| crystal | space group | case | method | result |
|---|---|---|---|---|
| Bi$_2$SnMg | I-42d, tetragonal | - | PBEsol | shear modulus (Hill average) 10.87 GPa; Young's modulus (Hill average) 29.41 GPa; elastic constant C11 41.96 GPa; elastic constant C12 28.89 GPa; elastic constant C13 28.52 GPa; elastic constant C33 43.60 GPa |
| HfCuGa2 | P4/mmm | on the lattice of TaCuGa2 | r²SCAN+D3(BJ)-ATM | density of states within about 0.2 eV of the Fermi level 0.279 states/eV per atom; mean Fermi velocity 7.294 10⁵ m/s |
| BiSbO$_3$ | Pna2$_1$, orthorhombic | [100] axis strained uniaxially by +3% | r2SCAN | energy relative to the unstrained cell 3.644 meV/atom; uniaxial stress, positive in tension 2.242 GPa |
| GaZn$_3$Ba | I4mm, tetragonal | - | r2SCAN | energy of formation -0.29 eV per atom |
| Ta$_2$HfN | P4/nmm, tetragonal | - | PET-OMat-S (machine-learned potential) | elastic constant C44 89.55 GPa; Poisson's ratio (Hill average) 0.321; longitudinal speed of sound in a polycrystal 4.564 km/s; transverse speed of sound in a polycrystal 2.342 km/s; elastic Debye temperature 315.2 K |
| Al$_3$IrCa$_3$Si$_2$ | P-62m, hexagonal | - | HSEsol+SOC | computed band gap 0.00 eV |
| ordered PtCd$_{0.5}$Zn$_{0.5}$ | Pmmm, orthorhombic | - | PBEsol | Poisson's ratio (Hill average) 0.361; longitudinal speed of sound in a polycrystal 4.081 km/s; transverse speed of sound in a polycrystal 1.905 km/s; elastic Debye temperature 257.0 K |
| Zn$_3$MgTeS$_2$Se | Amm2, orthorhombic | - | r²SCAN+rVV10 | mean electron mass 0.17 electron masses |